NiAs-type PtBi, (10-10)-oriented surface, Bi-terminated, with 2 Pt beneath; r2SCAN; half the trace of the surface stress tensor (tensile positive) 1.2 N/m
Ca2MgSb2 [Cmc21, no. 36], (010)-oriented surface, Ca-terminated, with Sb beneath; r²SCAN+rVV10; half the trace of the surface stress tensor (tensile positive) -0.4 N/m
Sc5SiTe4 [I4/m, no. 87], (001)-oriented surface, Sc5SiTe4-terminated, with Sc5SiTe4 beneath; r2SCAN; half the trace of the surface stress tensor (tensile positive) 1.6 N/m
CaB3O3(OH)5·H2O [P-1, no. 2], (010)-oriented surface, terminated by H (out of O2H), with H, 2 O (out of O2H) and H beneath; r²SCAN+rVV10; half the trace of the surface stress tensor (tensile positive) 0.0 N/m
BaAu2GeSe4 [I222, no. 23], (010)-oriented surface, terminated by 2 Se, with BaAu2Ge beneath; r²SCAN+rVV10; half the trace of the surface stress tensor (tensile positive) 0.7 N/m
LaSbS [P4/nmm, no. 129], (100)-oriented surface, terminated by half a plane of LaSbS, with LaSbS beneath; r²SCAN+rVV10; half the trace of the surface stress tensor (tensile positive) 0.3 N/m
LaSn [Cmcm, no. 63], (110)-oriented surface, La-terminated, with Sn beneath; r2SCAN; half the trace of the surface stress tensor (tensile positive) 0.7 N/m
V6Ga2C [I4/mmm], (101) surface, ending in V over V2Ga; r2SCAN; half the trace of the surface stress tensor (tensile positive) 6.0 N/m
Nb4MoSb4 [I4/m, no. 87], (100)-oriented surface, Sb-terminated, with Nb beneath; r2SCAN; half the trace of the surface stress tensor (tensile positive) 1.0 N/m
CuIrF6 [P-1], (010) surface, ending in F over 2 F; r2SCAN; half the trace of the surface stress tensor (tensile positive) 0.5 N/m
orthorhombic MnP [Pnma], (100) surface, ending in half a plane of Mn over P; r2SCAN; half the trace of the surface stress tensor (tensile positive) 0.9 N/m
A15 Cr3Ir, (111)-oriented surface, terminated by half a plane of Ir, with 3 Cr beneath; r2SCAN; half the trace of the surface stress tensor (tensile positive) 0.0 N/m
TmIr3B2 [P6/mmm], (0001) surface, ending in half a plane of TmB2 over 3 Ir; r2SCAN; half the trace of the surface stress tensor (tensile positive) -1.4 N/m
NiAs-type TiSe [P63/mmc], (10-10) surface, ending in Se over 2 Ti; r2SCAN; half the trace of the surface stress tensor (tensile positive) 0.1 N/m
BaNiSi2 [Pmmn, no. 59], (010)-oriented surface, Si-terminated, with BaNi beneath; r2SCAN; half the trace of the surface stress tensor (tensile positive) 0.6 N/m
YTiRuSi2 [I-4m2, no. 119], (001)-oriented surface, terminated by half a plane of Y, with Si beneath; r2SCAN; half the trace of the surface stress tensor (tensile positive) 1.3 N/m